Relaxed structures from a DFT study of the aqueous cleavage of the Si-O bond of Si(OH)3-OSn(OH)3 (a cluster model of a silicate of Sn) by HF; 3 further explicit waters

They can include metastable forms and fragments. Learned potentials proposed many of the starting structures.

The products' complex (1 F, 13 H, 10 O, 1 Si and 1 Sn atoms, singlet), relaxed in B3LYP-D4 in a continuum of water:
26
pbc="F F F"
O 1.203 2.373 1.636
Sn 0.79 0.709 0.139
O -1.442 1.089 -2.816
O -0.99 0.582 1.097
O 0.183 -0.552 -1.38
Si -1.154 -2.905 0.918
O -1.134 -2.761 -0.702
O -2.072 -1.771 1.638
O 0.333 -3.009 1.564
F -1.87 -4.31 1.222
O -0.154 2.427 -0.956
O 2.582 1.24 -0.613
O 1.553 -0.669 1.429
H 2.147 2.575 1.764
H -0.965 0.317 -2.417
H -1.636 1.217 0.751
H -0.65 -1.95 -1.038
H -1.745 -0.837 1.482
H 2.488 1.663 -1.481
H 0.837 2.213 2.524
H -0.709 2.083 -1.724
H 0.476 3.07 -1.325
H 0.937 -0.804 -1.938
H 0.863 -2.156 1.548
H -2.382 0.941 -2.627
H 2.51 -0.774 1.303
